DFT results

Mg2ScZn in I4/mmm by HSE06 hybrid DFT → computed band-gap energy 0.00 eV
RhIn2S4 in Imma, neutral In vacancy (4-fold site), 28-atom cell by r2SCAN meta-GGA → average outward displacement of the defect's nearest neighbors -0.009 Å, maximum host-atom displacement Δr_max 0.202 Å
Sr2MnO3F in P4/nmm, #129 by DFT-LDA (remark: not the ground state) → density of states within about 0.4 eV of the Fermi energy 0.182 states/eV per atom, spin polarisation near the Fermi level 77.98 %, largest on-site spin moment 3.398 μ_B
MnPd4Al5 in P4/mmm, #123, (110)-oriented surface, 6.4 Å slab by DFT (PBEsol) → density of states within about 0.2 eV of the Fermi energy 0.500 states/eV per atom, spin polarisation near the Fermi level -12.57 %, largest on-site spin moment 2.903 μ_B